{"formula": "amorphous Ga-Zn-O with Ga:Zn = 2:1", "case": "Ga atom (bonded to 5 O; 3.85 Å from the defect) at interstitial H (charge -1; as a hydroxyl; nearest metals Ga at 2.5 Å, Ga at 2.5 Å, Zn at 2.6 Å, Zn at 2.7 Å and Ga at 3.1 Å)", "xc": "LAK on r2SCAN geometries", "remark": "such values missed their lab check; a learned potential made the glass; metals trap two of the electrons, and in HSE06 such forms are almost never as stable as charge +1; includes a lasting rearrangement of the glass", "gallium-71 quadrupolar coupling C_Q [MHz]": 14.8}
{"formula": "the reaction Sc(cyclo[C(CH2)CHCHCHCH])* → Sc* + cyclo[C(CH2)CHCHCHCH]* on Al/Sc-terminated Al3Sc(111) precovered with 12.1 N per nm²", "case": "1.16 nm² cell", "xc": "r2SCAN+rVV10//rev-vdW-DF2", "remark": "the same calculation in rev-vdW-DF2 missed its lab check on clean surfaces' barriers; the layer has a lower arrangement that the search missed; the surface itself rearranges; counts from the reactant's rearranged layer; the top may be too high, as its layer is in a higher form than the reactant's; may include a further rebuilding of the surface", "difference in gas-referenced transition-state energy between the covered and clean surfaces (covered − clean) [eV]": -1.57}
{"formula": "dissociation step *Rh(CH2CHCH2)2 → *Rh(CH2CHCH2) + *CH2CHCH2 on the (111) facet of Rh", "xc": "harmonic transition-state theory on r2SCAN+rVV10//rev-vdW-DF2", "remark": "the same calculation in rev-vdW-DF2 missed its lab check on barriers; the slab's lower magnetic state isn't used", "decadic logarithm of the forward rate coefficient in s⁻¹ at 200 °C": 9.5, "decadic logarithm of the forward rate coefficient in s⁻¹ at 300 °C": 10.1, "decadic logarithm of the forward rate coefficient in s⁻¹ at 400 °C": 10.6, "log10(k_rev/s⁻¹) at 300 °C, per site at unit coverages": 8.1}
{"formula": "monoclinic InGaZnO4 (IGZO)", "sg": "No. 10", "case": "nearest-neighbor Li(Zn)–N(O) pair, Ga and Zn ordered in rows, charge +3, spin 1/2, on the O site with 2 Ga and 2 Zn at a mean 1.99 Å, about C1 symmetry, nucleus: Li with 2 O at 1.74 to 1.80 Å, 1 N at 1.86 Å and 1 Ga at 2.59 Å, part of the defect, 1.86 Å from the atom with the most spin", "xc": "DD-PBE0 on HSE06 geometries", "isotropic hyperfine constant a(⁷Li) [MHz]": 23.1, "anisotropic ⁷Li hyperfine constant b (A∥ = a + 2b) [MHz]": 4.67, "nuclear quadrupole coupling constant of lithium-7 [MHz]": -0.35, "net spin within the atom's Voronoi cell [electrons]": 0.026}
{"formula": "H2PO4⁻-mediated Si–N bond breaking in the Si(NH2)2(OH)-NHSiH3 cluster model of silicon nitride in water", "case": "3 added explicit waters, c(etchant) = 1 mol/L, along the associative path", "xc": "r2SCAN-D4/SMD//B3LYP-D4", "remark": "this method missed its lab check; ωB97M-V's Si-N barriers are far below those from measured etch rates", "activation free energy at 25 °C (largest rise from the reactants or any earlier minimum) [kJ/mol]": 33.3, "base-10 logarithm of the per-bond Eyring rate in s⁻¹ at 25 °C and an etchant concentration of 1 mol L⁻¹": 7.0}
{"formula": "clean Ru(0001) surface", "case": "reaction Ru(EtCp)2 → C14H17Ru* + H* (by C-H scission; Ru(EtCp)2 = bis(ethylcyclopentadienyl)ruthenium) at a full inhibitor layer of methoxytrimethylsilane (bound by SiMe3(OMe) → SiC4H11O* + ½ H2; 2.5 per nm²), less one molecule per cell,, 1.57 nm² surface unit cell, gas-phase pressure of 10 Pa", "xc": "transition-state theory on optB88-vdW//r2SCAN+rVV10", "remark": "not checked against measurements; a higher saddle may lie on the way; with estimated vibrations", "Arrhenius activation energy of the surface reaction starting from the adsorbed state at 250 °C [eV]": 0.75, "log10 of the first-order rate constant for reaction of the adsorbed species, in s⁻¹, at 250 °C": 5.6, "log10(k_−1/s⁻¹) for the reverse step at 250 °C": 6.1, "lg of the reactive collision probability at the surface at 250 °C": -3.4}
{"formula": "the aqueous cleavage of the Si-O bond of Si(OH)2F-OSi(OH)3 (a cluster model of SiO2) by water (helped by acetic acid)", "case": "3 further explicit waters, etchant at 1 mol/L, associative path", "xc": "ωB97M-V/SMD//B3LYP-D4", "remark": "this method missed its lab check", "activation free energy at 25 °C (largest rise from the reactants or any earlier minimum) [kJ/mol]": 55.3, "base-10 logarithm of the per-bond Eyring rate in s⁻¹ at 25 °C and an etchant concentration of 1 mol L⁻¹": 3.1, "per-bond log_10(k_TST/L mol⁻¹ s⁻¹) at 25 °C in the dilute limit": 3.2}
{"formula": "bare MnO(100) surface", "case": "reaction Mn(acac)2* + 2 H* (on O) → Mn vacancy holding 2 H + Mn(acac)2(g) at a top Mn atom (originally bonded to 5 O), surface area of 1.35 nm² per cell", "xc": "HSE06-D3(BJ)//r2SCAN+rVV10", "remark": "not checked against measurements; a state may be metastable; a structure isn't fully relaxed", "E_des of the etch product [eV]": 3.20}